Zr2FeIr2CoAl2 (P-4m2, #115), uniaxially strained by +1.5% along [001], zero transverse strain | DFT-PBEsol | density of states within about 0.2 eV of the Fermi level 0.319 states/eV per atom | spin polarisation near the Fermi level -5.61 % | largest spin moment on one atom 0.967 μB | energy relative to the unstrained cell 2.706 meV/atom | uniaxial stress, positive in tension 3.987 GPa